Computed values

Within HSE06, GdAgZnP2 (P3m1) is found to have a calculated least direct gap of 1.11 eV.

cubic PbFr$_{2}$Cl$_{6}$ (Fm$\bar{3}$m) was studied in r2SCAN+rVV10, where its calculated least direct gap equals 1.67 eV, its calculated band gap with spin-orbit coupling equals 1.67 eV and its calculated least direct gap with spin-orbit coupling equals 1.67 eV.